Q: What does HSE06 give for a C–In defect pair (C(O)–In(Hf)) in monoclinic hafnium dioxide [#14] (charge 0, spin 1/2, on the O site with 3 Hf at a mean 2.08 Å, about C1 symmetry)?
A: The net spin on all the C atoms is 0.75 electrons, the net spin on all the Hf atoms is 0.05 electrons, the net spin on all the In atoms is 0.00 electrons and the net spin on all the O atoms is 0.19 electrons.

Task: estimate the HSE06 result for Mo on C's site in C [Fd-3m] (charge +1, spin 1/2, about C2v symmetry).
Answer: net spin on all the C atoms 0.24 electrons and net spin on all the Mo atoms 0.76 electrons

Q: What does PBEsol on HSE06 geometries give for a C–Y defect pair (C(O)–Y(Zr)) in ordered Hf0.5Zr0.5O2 [#7] (polar orthorhombic phase, Hf and Zr in alternate (001) planes, charge +2, spin 1/2, on the O site with 2 Hf and 2 Zr at a mean 2.19 Å, about C1 symmetry)?
A: The net spin on all the C atoms is 0.51 electrons, the net spin on all the Hf atoms is 0.10 electrons, the net spin on all the O atoms is 0.30 electrons, the net spin on all the Y atoms is 0.00 electrons and the net spin on all the Zr atoms is 0.10 electrons.

Task: estimate the PBEsol on HSE06 geometries result for the complex formed by a substitutional vanadium impurity at the Si site and a C vacancy in 4H-silicon carbide [#186] (4H polytype, charge -2, spin 1/2, on the hexagonal site of C and the quasi-cubic site of Si, about Cs symmetry).
Answer: net spin on all the C atoms 0.04 electrons, net spin on all the Si atoms 0.02 electrons and net spin on all the V atoms 0.94 electrons

Q: What does HSE06 give for a C–La defect pair (C(O)–La(Zr)) in monoclinic zirconium oxide (charge 0, spin 1/2, on the O site with 4 Zr at a mean 2.21 Å, about C1 symmetry)?
A: The net spin on all the C atoms is 0.59 electrons, the net spin on all the La atoms is 0.03 electrons, the net spin on all the O atoms is 0.30 electrons and the net spin on all the Zr atoms is 0.09 electrons.

Task: estimate the HSE06 result for a C–Zr defect pair (C(Si)–Zr(Si)) in alpha-quartz silicon dioxide [#154] (charge +1, spin 1/2, about C1 symmetry).
Answer: net spin on all the C atoms 0.00 electrons, net spin on all the O atoms 1.01 electrons, net spin on all the Si atoms -0.01 electrons and net spin on all the Zr atoms 0.00 electrons